Computed values

Q: What does r2SCAN meta-GGA give for an In atom (bonded to 6 O; to 5 O without the defect; 2.73 Å from the defect) at interstitial H (charge -1; as a hydroxyl; nearest metals Ga at 2.6 Å, In at 2.7 Å, In at 2.7 Å, In at 2.9 Å and Zn at 3.0 Å) in amorphous InGaZnO4 with a low mass density of 5.24 g cm⁻³ (remark: not checked against measurements; a learned potential made the glass; metals trap two of the electrons, and in HSE06 such forms are almost never as stable as charge +1; includes a lasting rearrangement of the glass; without the cell's charged background, about 0.2 eV higher per unit of positive charge; with the core hole its sign may differ)?
A: The In 1s binding energy shift without final-state effects, relative to the In average in the defect-free film is 0.08 eV and the defect-induced initial-state shift in the In 1s binding energy of the same atom is -0.02 eV.